Simulation summary

La3ScO6 (space group R-3); DFT-r2SCAN; density: 5.62 g/cm³; cohesive energy: 6.99 eV/atom
Bi2GeSe4 (space group R3m); vdW-DF-cx; density: 7.22 g/cm³; energy above competing phases: 28 meV/atom
GaCsS2-mC16; r²SCAN+rVV10; density: 3.67 g/cm³; energy above competing phases: 27 meV/atom; cohesive energy: 3.73 eV/atom
spinel Rh2MnO4; r²SCAN+U; density: 6.70 g/cm³; energy above competing phases: -15 meV/atom
OsNb2B2 (space group P4/mnc); DFT-PBEsol; density: 11.24 g/cm³; energy above competing phases: 24 meV/atom; states at Fermi level: 0.49 per eV per atom
SrPd2Bi2 (space group P21/m); r²SCAN+rVV10; density: 9.50 g/cm³; energy above competing phases: -15 meV/atom; cohesive energy: 3.82 eV/atom; states at Fermi level: 0.41 per eV per atom
Zr3H (space group P6_322), NSP calculation; DFT-r2SCAN; density: 6.36 g/cm³; cohesive energy: 4.97 eV/atom; states at Fermi level: 1.071 per eV per atom
HgAg2O2 (space group P4_32_12); DFT-r2SCAN; density: 9.18 g/cm³; energy above competing phases: -19 meV/atom; cohesive energy: 2.63 eV/atom
Cu3PdCa4 (space group Pm); DFT-r2SCAN; density: 4.03 g/cm³; energy above competing phases: 8 meV/atom; cohesive energy: 3.28 eV/atom; states at Fermi level: 0.45 per eV per atom
Mg3CdS4 (space group P-43m); r²SCAN+rVV10; density: 2.83 g/cm³; energy above competing phases: 43 meV/atom; cohesive energy: 3.81 eV/atom
Hf2AsP (space group P6_3/mmc); DFT-r2SCAN; density: 10.13 g/cm³; energy above competing phases: 119 meV/atom; cohesive energy: 5.98 eV/atom; states at Fermi level: 0.41 per eV per atom
scheelite-type MoPbO4; DFT-r2SCAN; density: 6.78 g/cm³; energy above competing phases: -88 meV/atom; cohesive energy: 5.26 eV/atom; vs observed: density 6.8 g/cm³ (wulfenite, specific gravity)